Computed values

When Sn3Pb2Si (No. 156) is calculated with PBEsol, the electronic DOS in a window of about ±0.2 eV centered on the Fermi energy is 0.164 states/eV per atom. We ran rVV10 on Ge2Sc2Te5 (No. 164) (uniaxially strained by +2% along [1-100]) (remark: doubtful) and found that its electron effective mass is 0.48 mₑ. We ran LAK on RuRh2Co3 (No. 156) and found that its magnetic moment per atom is 1.0 Bohr magnetons per atom. When Ti3Pd5 (No. 123) is calculated with PBE (remark: doubtful: it includes the strain energy of another functional's geometry), the ΔEf is -0.6 eV atom⁻¹.